Simulation summary

Compound, Symmetry, System, Functional, Result, expt.
BaSe2Mo2O11, Cmc21, +2.25% biaxial strain in the (010) plane, HSE06@PBE, calculated lowest direct bandgap 4.235 eV, -
RbK2Cu3Bi2, R-3m, -, PET-MAD-S 1.6 (machine-learned potential), second-order elastic constant C44 16.14 GPa; Poisson's ratio (Hill) 0.271; longitudinal acoustic velocity (polycrystalline average) 2.581 km/s; polycrystalline transverse sound velocity 1.446 km/s; Debye temperature derived from elastic moduli 154.0 K, -
spinel CuCr2Se4, -, -, PBEsol, net spin moment 0.74 Bohr magnetons per atom, "saturation moment per atom = 0.706 μB (spinel, 4 K)"
Zr2PbB, R-3m, constrained to the Zr2GaB lattice, HSE06, mean density of states in a window of roughly ±0.2 eV centred on E_F 0.265 states/eV per atom, -